Calculated properties

We ran r²SCAN+rVV10 on a free-standing (-111) film of 5 cation layers cut from monoclinic (P21/c) HfO2 (bare) (remark: not checked against measurements) and found that its average Bader charge on the cations of cation plane 1, counting inwards from the surface (mean of the two sides) is 2.62 e, its average Bader charge on the cations of cation plane 2, counting inwards from the surface (mean of the two sides) is 2.66 e and its average Bader charge on the cations of cation plane 3, counting inwards from the surface (mean of the two sides) is 2.66 e.
When the decomposition of surface-bound CH2CHC to surface-bound CH2CC and hydrogen adatom on Ir(211) is calculated with rev-vdW-DF2 (remark: not checked against measurements), the ΔE of reaction with adsorbates at infinite separation is -0.38 eV.
When the reaction PH3 → PH2* + H* on amorphous Al2O3 with 7.2 OH per nm² (1.11 nm² cell, gas at 10 Pa) is calculated with transition-state theory on rev-vdW-DF2//r²SCAN+rVV10 (remark: this method missed its lab check on sticking probabilities; includes a surface proton's move; one patch of a glass that a learned potential made; the slab has a lower form; with estimated vibrations), the log10 of the rate constant from the adsorbed state in s⁻¹ at 250 °C is -8.7.
We ran PBEsol (partly with r²SCAN force constants) + T-matrix and Boltzmann transport on Zr on Ga's site in β-Ga2O3 [C2/m] (octahedral Ga site, charge +1, no free-carrier scattering, 1e20 defects/cm³) (remark: the same calculation in r2SCAN missed its lab check on dopants that give free carriers; the defect's scattering is probably a little low; the longest shear waves are probably too slow) and found that its ⟨τ_ph-def⁻¹⟩ at 1 THz is 0.22 ns⁻¹.
When tetragonal (P42/nmc) Hf0.5Zr0.5O2 with Y on 6.25% of the cation sites and compensating vacancies on 1.56% of the O sites (clamped to the polar phase's (001) plane at -1% biaxial strain, in its own lowest orientation, one quasi-random Hf15Zr15Y2O63 cell) is calculated with LDA (remark: not checked against measurements), the average high-frequency dielectric constant ε_∞ is 5.32.
We ran rev-vdW-DF2 on adsorbed cyclo-CCCH(O)CHCH on the (321) surface of molybdenum and found that its Bader charge on the adsorbate (net) is -2.19 e, its ΔΦ upon adsorption (1 adsorbate per 1.11 nm²) is -0.23 eV and its maximum harmonic vibrational wavenumber of the adsorbate is 3060 cm-1.
When SiGe (F-43m) at a substitutional C doping level of 7.3×10²⁰ cm⁻³ (Si-site dopant fraction x = 3.12%) (neutral dopants arranged periodically in an ordered alloy, fixed undoped r2SCAN cell, without spin-orbit interaction) is calculated with TASK on r²SCAN geometries (remark: not checked against measurements), the shift of the valence band maximum on doping, referenced to the host atomic cores is -0.004 eV, the Bloch character retained by the valence band edge is 97 %, the C character at the top of the valence band is 1.4 %, the dopant-induced CB edge shift (host-core reference) is -0.016 eV, the remaining spectral weight at the bottom of the conduction band is 91 % and the proportion of the CBM wavefunction residing on C is 3.7 %.
We ran r2SCAN on an O atom (bonded to 3 In and 1 Ga; 3.43 Å from the defect) at interstitial H (charge +1; as a hydroxyl; nearest metals Zn at 2.4 Å, Zn at 2.5 Å, Zn at 2.6 Å, Ga at 2.6 Å and In at 2.6 Å) in non-crystalline InGaZnO4 formed by cooling at 270 kelvin per picosecond (remark: such values missed their lab check; a learned potential made the glass) and found that its oxygen-17 quadrupolar coupling C_Q is 1.63 MHz and its asymmetry parameter η of the electric field gradient tensor is 0.36.